Crystal  Method  Remark  Electron Schottky barrier [eV]  Hole Schottky barrier [eV]
Er$_3$Si$_5$ contact on Si(110), with Ba segregation  r2SCAN with HSE06 band edges  this method failed its lab check; 4f levels left out  0.63  0.48
monolayer SnSe2 on Nb(110)  r2SCAN+rVV10 with HSE06 band edges  the sheet didn't stay whole; this method failed a lab check: a barrier's change between two contacts, against spectra  0.634  0.801
Hf$_3$Si$_2$ contact on Cd$_2$SeTe(110)  r2SCAN with HSE06 band edges  this method failed a lab check: a barrier's change between two contacts on one III–V crystal; this method failed a lab check: a barrier's change between two nitrides or other such compounds on Si or Ge  -0.26  1.35
YZn$_{12}$ contact on CdZnTe$_2$(001)  r2SCAN with HSE06 band edges  this method failed its lab check  0.20  1.27
Pm-3m TbHg(100) on I4/mmm Ca2ZnN2(001)  r2SCAN+rVV10 with HSE06 band edges  this method failed a lab check: a barrier's change between two metals on one substrate; 4f levels left out  0.31  1.29
YZn contact on diamond(110)  r2SCAN with HSE06 band edges  this method failed its lab check  4.27  1.02
HfOs contact on N-terminated diamond(100)  r2SCAN with HSE06 band edges  this method failed its lab check  3.28  2.02
Ti2N on Si(111)  r2SCAN with HSE06 band edges  this method failed its lab check  0.41  0.71